| formula | space group | method | result |
|---|---|---|---|
| Hf4Co3Rh | R-3m | r2SCAN | spontaneous magnetization 0.33 T; degree of spin polarisation at the Fermi energy 56 % |
| C14H10MnN6Ni | C2/m, #12 | r2SCAN+rVV10 | in-plane effective electron mass m*e,∥ 2.0 m₀; m*_DOS (electrons) 5.0 m₀; effective density of states in the conduction band at 300 K 2.8e+20 cm⁻³; energy offset of the next same-spin conduction band 0.01 eV; hole density-of-states effective mass 15 m₀; effective density of states in the valence band at 300 K 1.4e+21 cm⁻³ |